| Crystal | System | Method | Remark | Result |
|---|---|---|---|---|
| amorphous HfO2 with 6.7 OH per 100 Å² of surface | reaction O-H* + Hf(NMe2)4 → O-Hf(NMe2)3* + HNMe2 (Hf(NMe2)4 = tetrakis(dimethylamido)hafnium) at a full inhibitor layer of CF3C2H4SH (bound by CF3C2H4SH + OH* → C3H4SF3* + H2O; 3.3 per nm²), cell footprint 1.19 nm² | optB88-vdW//r²SCAN+rVV10 | not checked against measurements; one patch of a glass that a learned potential made | reaction energy (from the separated reactants to the adsorbed products) -0.69 eV |
| bare TiN(100) surface | reaction C6H13S* + H2 → HexSH + H* at a full inhibitor layer of hexanethiol (bound by HexSH → C6H13S* + ½ H2; 5.6 per nm²), cell footprint 1.78 nm² | rev-vdW-DF2//r²SCAN+rVV10 | r2SCAN+rVV10 missed its lab check on layers' densities and losses | reaction energy (from the separated reactants to the adsorbed products) 1.15 eV; reaction energy (from the separated reactants to the separated products) 2.20 eV; desorption energy of the gaseous product 1.05 eV |
| amorphous SiO2 with a methylated surface, used as a model of SiOCH, having 2.8 Si-CH3 and 1.4 OH per square nanometer | reaction O-H* + CCTBA → O-Co2(CO)6(C6H10·H)* (CCTBA = dicobalt hexacarbonyl tert-butylacetylene), cell footprint 1.45 nm² | HSE06-D3(BJ)//r²SCAN+rVV10 | not checked against measurements; one patch of a glass that a learned potential made; the slab may have a lower form | reaction energy (from the separated reactants to the adsorbed products) 0.08 eV |
| Cu(111) (clean surface) | reaction HfCl4 → HfCl3* + Cl* at a full inhibitor layer of isopropanol (bound by iPrOH → C3H7O* + ½ H2; 3.4 per nm²), less one molecule per cell,, cell footprint 1.48 nm² | optB88-vdW//r²SCAN+rVV10 | not checked against measurements | reaction energy (from the separated reactants to the adsorbed products) -0.67 eV |
| W(110) (clean surface) | reaction MoCl5 → MoCl4* + Cl* at a full inhibitor layer of octylphosphonic acid (bound by OctPO3H2 → PC8H18O3* + ½ H2; 5.4 per nm²), cell footprint 1.48 nm² | r²SCAN+rVV10 | not checked against measurements; includes a rearrangement of the surface; the inhibitors move aside, over an unknown barrier | reaction energy (from the separated reactants to the adsorbed products) -1.85 eV |